DFT-HSE06 run on ferric titanate (Fe2TiO5) (#15), (1 0 0)-oriented surface, terminated by O over Fe, O and TiO, from the bulk band edges finished: E_vac − E_CBM = 4.09 eV
r2SCAN+rVV10 run on (0 1 0) γ-selenium dioxide surface (#26), terminated by O over SeO (out of SeO3), 2 O (out of SeO3), Se, O, Se, 2 O and SeO, from the bulk band edges finished: E_vac − E_CBM = 4.62 eV
DFT-HSE06 run on rubidium tetrafluoroberyllate (Rb2BeF4) (#62), (1 0 0)-oriented surface, terminated by Rb over F, from the bulk band edges finished: E_vac − E_CBM = -1.30 eV
r2SCAN+rVV10 run on potassium calcium bromide (KCaBr3) (#62), (1 0 0)-oriented surface, terminated by 2 Br over K, from the bulk band edges finished: E_vac − E_CBM = 2.18 eV
DFT-r2SCAN run on delta-Y2S3 (P21/m), (001) surface, ending in S over Y, from the bulk band edges finished: E_vac − E_CBM = 3.61 eV
DFT-HSE06 run on (2 0 -1) In2CuAgTe2Se2 surface (#5), terminated by CuInTe2 over Se, from the bulk band edges finished: E_vac − E_CBM = 4.71 eV
DFT-HSE06 run on (10-10) hexagonal cadmium telluride surface, terminated by CdTe over CdTe, from the bulk band edges finished: E_vac − E_CBM = 4.16 eV [measured: CdTe (zinc blende, F-43m): electron affinity 4.28 eV (300 K)]
DFT-HSE06 run on (10-110) TiMgN2 surface (#166), terminated by N over MgTi, from the bulk band edges finished: E_vac − E_CBM = 3.39 eV
r2SCAN+rVV10 run on (1 0 0) C7H9Cl4Hg2NO surface (#2), terminated by H2Cl over CCl, H, C, C, N and Hg2C3H3, from the bulk band edges finished: E_vac − E_CBM = 3.95 eV
DFT-r2SCAN run on (10-14) Be2BO3F surface (#167), terminated by O over Be, from the bulk band edges finished: E_vac − E_CBM = 1.66 eV
r2SCAN+rVV10 run on (1 0 0) Zn2Cd3TeSe4 surface (#44), terminated by Zn2Cd3TeSe4 over Zn2Cd3TeSe4, from the bulk band edges finished: E_vac − E_CBM = 4.60 eV
DFT-r2SCAN run on Cu5O2(PO4)2 (P-1), (001) surface, ending in 2 O over Cu, from the bulk band edges finished: E_vac − E_CBM = 5.72 eV
DFT-HSE06 run on Sr2FeSbO6 (I4/m), (001) surface, ending in FeSbO4 over Sr2O2, from the bulk band edges finished: E_vac − E_CBM = 2.97 eV
DFT-HSE06 run on (0 0 1) CdCuAgSiTe4 surface (#82), terminated by half a layer of AgCu over 2 Te, from the bulk band edges finished: E_vac − E_CBM = 3.72 eV
DFT-HSE06 run on dysprosium hexacyanocobaltate (DyCo(CN)6) (#194), (10-10)-oriented surface, terminated by 2 N over Dy, from the bulk band edges (remark: 4f levels left out) finished: E_vac − E_CBM = 2.72 eV
r2SCAN+U run on BaNi3V2O8(OH)2 (R-3m), (01-15) surface, ending in half a plane of Ni over 2 O and O, from the bulk band edges finished: E_vac − E_CBM = 3.21 eV